Computed values

TiTaMoAl₅ [P4/mmm, #123]; r2SCAN+SOC; N(E) within ~0.2 eV of EF 0.525 states/eV per atom
VW₃N₄ [P-6m2, #187]; DFT-LDA; N(E) within ~0.2 eV of EF 0.423 states/eV per atom